Simulation summary

ordered Hf₀.₅Ti₀.₅Se₂ (C2/m, #12) was studied in PBE+D3(BJ), where its density of states N(E) averaged over approximately EF ± 0.2 eV equals 0.206 states/eV per atom.

A (10-10) film of GaAl (about 8 Å thick ({211} on the underlying cubic axes)) was studied in PBE (remark: doubtful), where its density of states N(E) averaged over approximately EF ± 0.2 eV equals 0.411 states/eV per atom.